We ran r2SCAN+rVV10 on the reaction SiH2Cl2(g) → SiHCl2* + H* (dissociative adsorption) at the two atoms of one dimer (bare Si and bare Si) on otherwise H-covered 3C-SiC(001)-2×1 (1.52 nm² cell) and found that its d(Si–Si) at the TS (bond formed) is 2.97 Å, its R(H-Si) in the transition-state geometry, new bond is 1.67 Å, its TS bond length of the Si–H bond that is cleaved is 1.63 Å and its lower bound on the size of the imaginary frequency along the reaction coordinate at the TS is 84 1/cm.
We ran r2SCAN+rVV10 on the reaction Si4H10(g) → Si2H5* + Si2H5* (dissociative adsorption) at the two atoms of one dimer (bare Si and bare Si) on 2×1-reconstructed Si(001), otherwise H-terminated (cell cross-section 2.36 nm² parallel to the surface) and found that its Si-Si distance at the transition state (a bond that the reaction forms, longer of two) is 2.66 Å and its lower bound on the size of the imaginary frequency along the reaction coordinate at the TS is 184 1/cm.